Calculated properties

Crystal  Space group  Theory  Surface formation energy [J m-2]
trigonal Ti2NbO6(21-31) surface  P-31m, No. 162  r²SCAN  1.00
orthorhombic Sc3Ag4Al4(103) surface  Immm, No. 71  r²SCAN  1.31